DFT results

At the r²SCAN level, 4H-SiC (P63mc) with B on 1.56% of the C sites (7.6×10²⁰ cm⁻³) (periodic array of neutral dopants, site beside 4 Si (quasi-cubic), at the undoped r2SCAN lattice, site symmetry 3m) (remark: not checked against measurements; another form is close in energy, and other methods may prefer it) shows a mean nearest-neighbor distance of B of 1.929 Å, a shortest nearest-neighbor distance of B of 1.917 Å, a longest nearest-neighbor distance of B of 1.933 Å, a displacement of B from the lattice site of 0.01 Å, a mean nearest-neighbor distance of the replaced atom in the undoped host of 1.887 Å and a mean linear lattice strain if the cell were freed of 0.122 %.
At the HSE06 level, a V_O-Al_Hf pair in monoclinic hafnium oxide (ground-state configuration in each charge state) (remark: not checked against measurements) shows a relaxation volume (charge +1, Fermi level at the valence band top) of -4.0 Å³, a relaxation volume (charge +1, Fermi level at the conduction band bottom) of -3.9 Å³, a slope of the formation energy with tensile biaxial strain in the (001) plane (charge +1, Fermi level at the valence band top) of 155 meV/% and a slope of the formation energy with tensile strain under uniaxial stress along [100] (charge +1, Fermi level at the valence band top) of 45 meV/%.
At the r²SCAN+rVV10 level, a Cl atom (in a molecule with no bond to the surface; bonded to 2 F) of intact adsorbed ClF3 on 0.25 ML O(hcp)/Ru(0001)-(2×2) (surface coverage 0.99 nm⁻²) (remark: partly dissociated, with a bond stretched by over 18%; at best metastable, as a reacted form is lower) shows a shortest bond length Cl-F of 1.67 Å, a longest bond length Cl-F of 1.70 Å and a height above the adsorbate-free surface's top heavy atom of 1.9 Å.
At the transition-state theory on r²SCAN+rVV10 level, the reaction HfI4 → HfI4* (between the inhibitors) at a full inhibitor layer of acetylacetone (enol) (bound by Hacac → C5H7O2* + ½ H2; 2.7 per nm²) on bare Cu(111) (1.48 nm² cell, gas at 10 Pa) (remark: not checked against measurements; from a constrained structure, not a true saddle; the inhibitors move aside, over an unknown barrier; the top may be a constrained point on the way into the layer; with estimated vibrations) shows a log10 of the net rate per site in s⁻¹, ignoring competing reactions (150 °C) of 0.5, a log10 of the net rate per site in s⁻¹, ignoring competing reactions (250 °C) of 0.0 and a log10 of the net rate per site in s⁻¹, ignoring competing reactions (350 °C) of -0.3.
According to r²SCAN-D4//ωB97X-D3(BJ), the gas-phase dissociative ionization e⁻ + InCl3(thf) → InCl3⁺ + THF + 2 e⁻ (thf: tetrahydrofuran) (remark: not checked against measurements) has a thermochemical threshold energy at 0 K of 11.94 eV.
According to transition-state theory on ωB97M-V//r²SCAN+rVV10, the reaction B2H6 → B2H5* + H* (opening one of the surface's Si-Si bonds) on Si(100)-(2×1), with one H on each dimer atom (1.18 nm² cell, gas at 10 Pa) (remark: r2SCAN+rVV10 missed its lab check on sticking probabilities; a lower path may exist; with estimated vibrations) has a log10 of the net rate per site in s⁻¹, ignoring competing reactions (150 °C) of -34.8, a log10 of the net rate per site in s⁻¹, ignoring competing reactions (250 °C) of -27.7, a log10 of the net rate per site in s⁻¹, ignoring competing reactions (350 °C) of -22.8 and a log10 of the net rate per site in s⁻¹, ignoring competing reactions (450 °C) of -19.3.
According to r²SCAN+rVV10, adsorbed AlCl₃ on α-quartz SiO₂(0001) carrying 9.7 F per square nanometre (molecular adsorption, coverage 0.70 nm⁻²) has a deformation energy of the surface of 0.14 eV, a deformation energy of the adsorbate of 0.13 eV, an interaction energy of the deformed adsorbate and surface of -0.96 eV, a nonlocal dispersion term of the adsorption energy of -0.25 eV, a zero-point energy change on adsorption of 0.02 eV and a highest harmonic wavenumber of the adsorbate of 593 cm-1.
At the ωB97M-V//ωB97X-D3(BJ) level, the gas-phase reaction CoCp(CO) + Si(CH3)(OSiH3)3 → Co(Si(OSiH3)3)(CH3)Cp(CO) (second reactant: a molecular model of a methyl; surface modeled: a low-k organosilicate) (remark: not checked against measurements; a species has a lower, rearranged form; a species is a high-lying singlet, not what would really form) shows a reaction enthalpy at 298 K of 6.8 kJ/mol, a Gibbs energy of reaction at 100 °C and 1 bar of 89.4 kJ/mol, a Gibbs energy of reaction at 200 °C and 1 bar of 111.7 kJ/mol, a Gibbs energy of reaction at 300 °C and 1 bar of 133.8 kJ/mol and a Gibbs energy of reaction at 400 °C and 1 bar of 155.9 kJ/mol.
At the PBEsol + transition-state theory with r²SCAN vibrations level, ditantalum silicide (No. 140) (at stoichiometry) (remark: the same calculation in r2SCAN missed its lab check on diffusion in compounds; a lower path may exist) shows a Arrhenius activation energy at 300 °C of the net-transport (not tracer) diffusivity of Si (along c) of 3.90 eV, a log10 of the net-transport (not tracer) diffusivity of Si in cm²/s at 100 °C (along c) of -53.0, a log10 of the net-transport (not tracer) diffusivity of Si in cm²/s at 300 °C (along c) of -34.6 and a log10 of the net-transport (not tracer) diffusivity of Si in cm²/s at 400 °C (along c) of -29.5.
According to LC-ωPBE-D3(BJ)/SMD//B3LYP-D4 with no outer waters and a literature proton hydration energy, the acid dissociation [WF₅(OH)] ⇌ [WOF₅]⁻ + H⁺ in water (remark: the same calculation in ωB97M-V/SMD missed its lab check; the method's mean absolute error on like measurements is 4.1 log units) has a pKa at 25 °C of -15.8.
According to rev-vdW-DF2, H on Se's site in free-standing monolayer InSe (remark: not checked against measurements) has a formation energy when neutral (from H2 gas and solid Se) of 2.60 eV.
At the rev-vdW-DF2 level, Al(C₂H₅)F₂* dissociation to Al(C₂H₅)F* + F* on the IrAl(110) surface exposing both Al and Ir shows a Al-F distance in the transition state (breaking bond) of 3.01 Å, a magnitude of the transition state's imaginary frequency (rigid slab) of 87 cm-1, a net Bader charge on the adsorbate in the transition state of -0.38 e and a zero-point correction to the forward barrier of -0.03 eV.
At the rev-vdW-DF2//PBE0-D3(BJ) level, the gas-phase reaction Co(iPr-amd)2 → Co(iPr-amd)(CH3) + CH3CH(CH3)NCNCH(CH3)CH3 (iPr-amd: N,N'-diisopropylacetamidinate) (remark: not checked against measurements) shows a reaction enthalpy at 298 K of 220.2 kJ/mol.
At the scalar-relativistic PBE0 level, the isolated neutral Mg–Cl diatomic system (lowest-energy electronic solution found, head-on encounter, energy as ECM) (remark: not checked against measurements) shows a distance of closest approach (at 1000 eV) of 0.3991 Å and a distance of closest approach (at 3000 eV) of 0.2416 Å.
At the harmonic transition-state theory on RPBE//rev-vdW-DF2 level, the reaction N(CH3)2* + HI* → HN(CH3)2* + I* on W(110) shows a log10 of the forward rate constant in s⁻¹ (200 °C, per site at unit coverages) of 8.9, a log10 of the forward rate constant in s⁻¹ (300 °C, per site at unit coverages) of 9.7, a log10 of the forward rate constant in s⁻¹ (400 °C, per site at unit coverages) of 10.2 and a log10 of the backward rate constant in s⁻¹ (300 °C, per site at unit coverages) of -4.7.
According to rev-vdW-DF2, the reaction Ta((CH3)3CN)(N(CH3)2)* → Ta(N(CH3)2)* + (CH3)3CN* on N-terminated ε-TaN(10-11) (remark: the saddle has no imaginary mode on a rigid slab) has a Ta-N distance in the transition state (breaking bond) of 3.33 Å, a net Bader charge on the adsorbate in the transition state of -0.12 e and a zero-point correction to the forward barrier of -0.05 eV.
At the ωB97M-V/SMD//B3LYP-D4 level, the Si-N cleavage reaction in the SiN_x wet etch by aqueous HF (model cluster Si(NH₂)(OH)₂-N(SiH₃)₂) (with 3 extra explicit water molecules and 1 M etchant, via an associative route) (remark: this method missed its lab check; probably overstates the barrier, as another protonated group would leave first; a lower path may exist; ωB97M-V's Si-N barriers are far below those from measured etch rates) shows a gas-phase electronic part of the Gibbs energy barrier at 25 °C of 61.6 kJ/mol, a continuum solvation part of the Gibbs energy barrier at 25 °C of 8.1 kJ/mol, a zero-point part of the Gibbs energy barrier at 25 °C of -2.8 kJ/mol, a thermal enthalpy part of the Gibbs energy barrier at 25 °C of -5.4 kJ/mol and an entropic (-TΔS) part of the Gibbs energy barrier at 25 °C of 14.6 kJ/mol.
According to r²SCAN+rVV10 in VASP, a single platinum atom on the (111) face of aluminum (remark: this method missed its lab check on barriers) has a hopping diffusion barrier in the easiest direction of 0.098 eV.
According to dielectric-dependent range-separated hybrid r²SCAN, WS₂ (2H, freestanding monolayer, 4% biaxial tension) with Cl in place of one S atom (remark: a shallow level, mostly set by the cell's size; depends on the cell's size; such values missed their lab check) has a transition level above valence band (+1/0) of 1.13 eV, a transition level below conduction band (+1/0) of 0.77 eV and a transition level relative to the vacuum level (+1/0) of -5.03 eV.
According to r²SCAN ΔSCF on r²SCAN+rVV10 geometries, an Al atom (bonded to 3 C, and to Si and 2 Ti of the surface) of intact adsorbed AlMe3 on pristine C54 TiSi₂(001) (surface coverage 0.64 nm⁻²) (remark: not checked against measurements; the thin slab distorts; the surface is metastable, as it has a lower form; a bond of the surface opens) has a core-level Al 2p3/2 binding-energy shift (relative to Al bonded to 3 C in gaseous AlMe3, after adding the adsorbate-free surface's work function) of -2.06 eV, an initial-state part of the Al 2p3/2 shift (relative to Al bonded to 3 C in gaseous AlMe3, after adding the adsorbate-free surface's work function) of 1.07 eV and a final-state (screening) part of the Al 2p3/2 shift (relative to Al bonded to 3 C in gaseous AlMe3, after adding the adsorbate-free surface's work function) of -3.13 eV.
At the rev-vdW-DF2 level, nitrogen outdiffusion at the molybdenum (110) surface (N overlayer of areal density 5.3 nm⁻² (3 atoms per cell), most weakly held atom rising from its optimal site 2.15 to 4.3 Å beneath the surface to its optimal site no more than 2.15 Å beneath it, remainder left adsorbed) (remark: not checked against measurements) shows an overall barrier (without zero-point energy) of 1.29 eV, a zero-point correction to the barrier of -0.02 eV and a rate prefactor (300 °C) of 7e+12 s⁻¹.
At the binary-encounter-Bethe (BEB) theory on Hartree-Fock orbitals with an ωB97M-V threshold level, gaseous LiCl (name: lithium chloride) (remark: not checked against measurements) shows a peak total electron-impact ionization cross section of 6.19 Å² and an electron energy at the peak of the ionization cross section of 55 eV.
At the HSE06 level, missing O atom near the interface of an Al₂O₃ film on GaN(0001) (1.1 Å into amorphous Al₂O₃ from interface 1, Ga face (0001) of GaN against Al₂O₃, site bonded to 2 Al + 1 Ga) (remark: one site in one model; includes a wider rearrangement of the stack; not converged with the cell's size; a lower structure may be missing; this method missed its lab check) shows an effective correlation energy U (charge +1) of -0.20 eV.
At the RPBE//rev-vdW-DF2 level, NO on CoAl(110) with mixed Al/Co termination (simulation cell of 0.91 nm² in the surface plane) (remark: not checked against measurements) shows a mean adsorption energy per adsorbate (negative if bound) (15.4 per nm²) of -0.91 eV and a mean adsorption energy per adsorbate (negative if bound) (17.6 per nm²) of -0.56 eV.
At the HISS level, O-deficient site (V_O) with 2 H added, close to the a-SiO₂/a-InGaZnO₄ interface (1.6 Å into the a-SiO₂ from interface 1) (remark: one site in one model; one charge is only metastable; includes a wider rearrangement of the stack; its depth differs with its charge; the same calculation in HSE06 missed its lab check) shows a transition level above valence band of amorphous InGaZnO4 (+2/+1) of 7.93 eV and a transition level above valence band of amorphous InGaZnO4 (+2/0) of 4.13 eV.
According to r²SCAN-D4//ωB97X-D3(BJ), gaseous ZnEt2 (name: diethylzinc (DEZ)) (remark: this method's mean absolute error is over its lab check's limit) has a vertical ionization energy of 8.28 eV.
According to ωB97X-D3(BJ), gaseous Rh(MeCp)(C2H4)2⁺ (doublet, cation of: bis(ethylene)(methylcyclopentadienyl)rhodium) has a Hirshfeld charge on the Rh atom of 0.42 e, a Hirshfeld charge on the methylcyclopentadienyl ligand of 0.31 e, a least positive Hirshfeld charge on one ethylene ligand of 0.12 e, a most positive Hirshfeld charge on one ethylene ligand of 0.15 e, a Hirshfeld spin population on the Rh atom of 0.54 and a Hirshfeld spin population on the methylcyclopentadienyl ligand of 0.29.
At the B2GP-PLYP-D3(BJ)//ωB97X-D3(BJ) level, the MoCl₄ + NH₂ dissociation channel of the isolated MoCl₄(NH₂) molecule (remark: not checked against measurements) shows a bond dissociation energy at 0 K of 2.30 eV.
According to r²SCAN, Te diffusion along the Σ9 (221)[1-10] symmetric tilt grain boundary in fcc Ag (remark: this method missed its lab check; may depend on the cell's width) has an activation energy in the easiest direction minus the bulk's of -0.63 eV and an activation energy in the easiest direction minus the bulk's, plus the segregation energy of -0.97 eV.
At the ωB97M-V//ωB97X-D3(BJ) level, the gas-phase dissociative ionization e⁻ + MeC≡CMe → CH3CCCH2 + H⁺ + 2 e⁻ (parent molecule: 2-butyne) shows a thermochemical threshold energy at 0 K of 17.27 eV.
At the ωB97M-V//ωB97X-D3(BJ) level, gaseous Ir(C2H4)2 (name: bis(ethylene)iridium) (remark: a ground state's spin is unsure; the ion may have a lower form) shows a change in the cation's energy on relaxing from the neutral's geometry of -0.17 eV.
At the ωB97M-V/SMD//B3LYP-D4 level, the reaction Si(OH)F₂-OH + H2O (Si–O cleavage, aq) (microsolvated by 3 additional waters, in pure water, associative channel) (remark: this method missed its lab check) shows a Gibbs energy of the reactant complex relative to the separated reactants (25 °C) of 6.3 kJ/mol, a Gibbs energy of the first transition state relative to the separated reactants (Si-O forms, 25 °C) of 24.6 kJ/mol, a Gibbs energy of the intermediate relative to the separated reactants (adduct, 25 °C) of 16.7 kJ/mol, a Gibbs energy of the second transition state relative to the separated reactants (Si-O breaks and 2 H transfers, 25 °C) of 68.8 kJ/mol and a Gibbs energy of the product complex relative to the separated reactants (25 °C) of 6.6 kJ/mol.